Compound & Symmetry & System & Method & Remark & Work function φ [eV] \\
\hline
cobalt nickel selenide (CoNi2Se4) & #12 & (001) face, 15.9 Å slab & HSEsol & - & 5.34 \\
Nb-Ru-Rh-Al compound NbRuRhAl & #99 & (110) face, 8.5 Å slab & DFT-PBEsol & - & 4.50 \\
Mg-Ir-Zn compound MgIr2Zn6 & - & thin (11-20)-oriented layer, ~7 Å thick ({10-10} of the parent hexagonal lattice), outermost Zn replaced by Ag & HISS+SOC & - & 3.94 \\
Sr-Pd-Ga compound Sr2Pd2Ga & #71 & (100) face, 8.6 Å slab & DFT-HSE06 & - & 2.69 \\
RhPt2Ga2 & P-3m1 & (10-11) surface, 8.8 Å film & DFT-r2SCAN & - & 5.09 \\
vanadium aluminum nitride (V2AlN) & #166 & (11-20) face, 8.6 Å slab & DFT-PBEsol & - & 3.95 \\
Hf-Zr-Cu compound HfZr2Cu & #123 & (110) face, 11.1 Å slab & HISS & - & 3.84 \\
Mg-Ag-In compound MgAg8In2 & #12 & (100) face, 7.2 Å slab & DFT-r2SCAN & - & 4.21 \\
Sr-Zr-Pd compound SrZrPd2 & #123 & (110) face, 7.2 Å slab & DFT-r2SCAN & - & 2.96 \\
CuSe2 (copper diselenide) & #194 & (0001) face, 9.7 Å slab & DFT (LDA) & - & 6.26 \\
Cu-Sn compound CuSn2 & #62 & (100) face, 5.3 Å slab & r2SCAN+SOC & - & 4.25 \\
molybdenum cobalt boride (Mo2CoB2) & #71 & (100) face, 7.9 Å slab & r2SCAN+rVV10 & doubtful: the cells may differ in a second way, such as a distortion that only some of them made, so their differences needn't come from the stated change & 4.65 \\
La2ScTe2S2 & I4/mmm & (100) surface, 4.8 Å film & DFT-r2SCAN & - & 3.31 \\
V-Mn compound V3Mn & #225 & (110) face, 4.1 Å slab & BLYP & - & 3.66 \\
Sr-Zn-Sn compound SrZnSn2 & #11 & (010) face, 9.0 Å slab & HISS & - & 3.93 \\
BaMg2AgGa & I4mm & (100) surface, 4.7 Å film & optB88-vdW & - & 2.91 \\
Nb-W-Pt compound Nb6WPt & #139 & (100) face, 4.6 Å slab & SOGGA & - & 4.34 \\
Pd-Au-Ni-Sn compound PdAuNiSn2 & #156 & (11-20) face, 6.5 Å slab & DFT-HSE06 & - & 4.52 \\
SnSbTe3 & #11 & isolated sheet, number of layers: 2 & DFT-PBEsol & - & 4.89 \\
Ga-Al compound Ga2Al & #123 & (001) face, 12.2 Å slab & GAM & doubtful & 3.95 \\
Sc-Pt-Ga compound Sc3Pt2Ga3 & #189 & (10-10) face, 6.1 Å slab & HSE12 & - & 3.42 \\
Pt-Ni compound Pt7Ni2 & - & thin (11-20)-oriented layer, ~7 Å slab cut parallel to {211} of the cubic parent structure, with Ir occupying the outermost Pt sites & DFT (LDA) & - & 5.57 \\
Sc4CS3 & #139 & (100) face, 5.0 Å slab & DFT-PBEsol & - & 3.16 \\
Sc4Ru3Co & I4/mmm & (100) surface, 11.1 Å film & DFT-PBEsol & - & 4.11 \\